{"formula": "reaction MoCp(CO)2(NO)* → Mo(cyclo[CCHCHCHCH])(CO)2(NO)* + H* on Mo(321) precovered with 1.8 (Cp) per nm²", "case": "slab cell with a surface area of 1.67 nm²", "xc": "harmonic transition-state theory on RPBE//rev-vdW-DF2", "remark": "may be too fast, as any rise to the separated fragments isn't counted", "decadic logarithm of the reactive sticking coefficient at 300 °C in the absence of blocking by the layer": 0.0}
{"formula": "bare amorphous InGaZnO4", "case": "one impact of a neutral 35 eV Ar atom, at normal incidence, lateral offsets 0.86 Å from O (2.0 Å down from the top) and 1.02 Å from Zn (2.0 Å down from the top), surface at 0 K", "xc": "RPBE on r2SCAN geometries", "remark": "not checked against measurements; one trajectory, not a mean; a learned potential made the glass", "energy of the relaxed post-impact slab and all outgoing species at rest, relative to the initial slab plus the isolated projectile [eV]": 2.43}
{"formula": "clean (111) surface of copper", "case": "Cl atom (bonded to 3 Cu of the surface) of the adsorbed product of the step AlCl3 → AlCl2* + Cl*, surface concentration Γ = 1.14 nm⁻²", "xc": "r2SCAN on r2SCAN+rVV10 geometries", "remark": "the product may have lower forms", "ground-state q_Bader(Cl) [e]": -0.53, "final-state partial charge on Cl from Bader analysis, including the charge of the core hole [e]": -0.02, "increase in the adsorbate's Bader electron population with the core hole (an overestimate of the charge transfer)": 0.54}
{"formula": "amorphous In-Zn mixed oxide with a molar In-to-Zn ratio of 1:5", "case": "Zn atom (bonded to 5 O; 3.30 Å from the defect) at interstitial H (charge -1; as H on metal; nearest metals Zn at 1.7 Å, Zn at 1.7 Å, Zn at 1.7 Å, Zn at 3.3 Å and Zn at 3.4 Å)", "xc": "r2SCAN", "remark": "such values missed their lab check; a learned potential made the glass; usually not the lowest form at this charge; the sign means little, as η is near 1", "⁶⁷Zn quadrupole coupling constant (C_Q) [MHz]": -7.9, "electric field gradient asymmetry parameter": 0.95}
{"formula": "shorted FeCAP made of (111)-oriented Pca21 HfO2 and Ru(0001) electrodes", "case": "6 cation planes thick, hcp Ru strained to fit the film, abrupt single-domain model, polarization counted from cubic fluorite, with 1 O removed for each outermost cation at its top interface, polarized toward the top interface", "xc": "r2SCAN+rVV10", "remark": "not checked against measurements", "out-of-plane polarization at the film center normalized to the bulk value [%]": 85}
{"formula": "Si on Ga's site near the interface of amorphous Al2O3 on amorphous InGaZnO4", "case": "0.3 Å into the amorphous InGaZnO4 from interface 2, at a site bonded to 5 O, Fermi level at the VBM of amorphous InGaZnO4, against Si and α-Ga", "xc": "r2SCAN", "remark": "one site in one model; not converged with the cell's size; an unsure charge correction; not checked against measurements", "defect formation energy in charge state +3 [eV]": -4.23}
{"formula": "Ta on Hf's site near the interface of amorphous HfO2 on amorphous SiO2", "case": "0.1 Å into the amorphous HfO2 from interface 2, at a site bonded to 7 O", "xc": "TASK", "remark": "one site in one model; includes a wider rearrangement of the stack; the same calculation in HSE06 missed its lab check", "Et − Ev (+1/-1), a-HfO2 [eV]": 3.84}
{"formula": "wurtzite-phase Al0.67Sc0.33N (0001) layer between two grounded Ti-terminated TiN (111) contacts", "case": "8 cation planes thick, ordered alloy with zigzag chains of the rarer cation, rock-salt TiN strained to fit the film, single domain, with 1/3 O added for each outermost cation at its top interface, polarized away from the top interface", "xc": "PBEsol with a finer k-mesh on r2SCAN+rVV10 geometries", "remark": "the same calculation in HSE06 missed its lab check; the electrode is strained by up to 5.6%; an interface reacted; sensitive to spin; carriers spilled into the film in r2SCAN+rVV10, so barriers and fields reflect a pinned band edge, not the interface", "Φn (P pointing away from the interface) [eV]": -0.31, "EC − EF at the interface that the polarisation points towards [eV]": 1.56, "φBp at the interface where P points from the electrode into the film [eV]": 3.27, "Φp (P pointing toward the interface) [eV]": 1.40}
{"formula": "interfacial N dangling bond backed by two Si and one Ga, with F added, in Si3N4 on the polar faces of Al0.25Ga0.75N", "case": "d = 1.4 Å into a-Si3N4 from the metal-polar (0001) Al0.25Ga0.75N interface (#1)", "xc": "HISS", "remark": "one site in one model; the site was built around H, so may be tight; a lower structure may be missing; the passivant doesn't stay bonded at the defect; the defect moves or rebonds away from this site; not checked against measurements", "passivation reaction energy relative to F2 molecules, with the Fermi level at Al0.25Ga0.75N midgap (negative if exothermic) [eV]": -1.31, "passivation reaction energy (negative if exothermic) from HF, releasing 1/2 H2, Fermi level at mid-gap of Al0.25Ga0.75N [eV]": 1.73}
{"formula": "α-cristobalite SiO2(101) with a single-silanol density of 4.9 nm⁻²", "case": "band of the antisymmetric C-H stretch of CH3 bonded to N (the 3rd highest in wavenumber of 3 such; one mode per cell) at the reacting site after the step Hf-O-H* + SiH(NMe2)3 → Hf-O-SiH(NMe2)2* + HNMe2 (earlier: HfCl4 binds at O-H and loses Cl as HCl, then H2O replaces the grafted group's Cl with OH, releasing HCl (three times)), 1.6 nm² per periodic cell", "xc": "PBEsol", "remark": "the product may have lower forms", "average interatomic distance in the bonds that stretch [Å]": 1.109}
{"formula": "IrO2", "sg": "#136", "case": "platinum diffusion via vacancies, occupying the Ir lattice site, associated with a missing Ir atom", "xc": "r2SCAN", "remark": "this method missed its lab check; a structure wasn't relaxed in its final electronic state", "activation energy of diffusion at a fixed vacancy concentration [eV]": 4.82}
{"formula": "the reaction SiH2I2* → SiHI2* + H* on Si-terminated C54-TiSi2(111) precovered with 8.8 Si per nm²", "case": "1.36 nm² cell", "xc": "harmonic transition-state theory on r2SCAN+rVV10//rev-vdW-DF2", "remark": "the same calculation in rev-vdW-DF2 missed its lab check on clean surfaces' barriers", "log10(k1/s⁻¹), forward step, T = 200 °C": 4.2, "log10(k1/s⁻¹), forward step, T = 300 °C": 5.7, "log10(k1/s⁻¹), forward step, T = 400 °C": 6.8, "lg(k_rev/s⁻¹) at 300 °C, site-normalised, unit coverages": -1.0, "base-10 logarithm of the reactive sticking coefficient at 300 °C": -6.8}